At the RPBE level, SiO2 (P3121) (α-quartz structure, in tension along [10-11], other stresses relaxed) (remark: not checked against measurements; the indices depend on the axes' setting, which may be turned 180° about c from the usual one) shows an engineering tensile strain at peak stress of 28.6 %.